Simulation summary

Compound & Symmetry & Method & States at the Fermi level [per eV per atom] \\
\hline
NiZr$_5$ & P4/mmm & r2SCAN meta-GGA & 0.98 \\
IrRh$_2$ & P-3m1 & r2SCAN meta-GGA & 1.05 \\
AuPt$_3$Ca$_4$ & Pmm2 & r2SCAN meta-GGA & 0.27 \\
Pt$_{17}$Co$_{12}$ & I-43m & r2SCAN meta-GGA & 0.71 \\
SnInMg$_2$Ba & P4/nmm & r2SCAN meta-GGA & 0.31 \\
Tl$_5$Lu$_3$ & Cmcm & r2SCAN meta-GGA & 0.47 \\
La3SnN2 & Pmmn & r2SCAN+rVV10 & 0.53 \\
NiCr & P4/mmm & r2SCAN meta-GGA & 0.80 \\